Within DFT (LDA), a freestanding sheet of cadmium iodide (P-3m1, #164) (2-layer) is found to have a conduction band minimum below the vacuum level of 4.13 eV. Within DFT (LDA), the (001) surface plane of ordered Ge<sub>0.25</sub>Si<sub>0.75</sub> (Pmmn, #59) (H-capped slab of thickness 16.4 Å) is found to have a conduction band minimum below the vacuum level of 3.90 eV. Within hybrid DFT (HSE06), a neutral Br-on-Cl antisite in a sheet of ZrBrCl (36-atom simulation cell) is found to have a conduction band minimum below the vacuum level of 3.67 eV. Within N12-SX, Se at the P position in a sheet of CaPS<sub>3</sub> (substitution level 1/6) (remark: doubtful: the cell's symmetry or starting geometry may have kept it from a lower structure) is found to have a conduction band minimum below the vacuum level of 5.23 eV.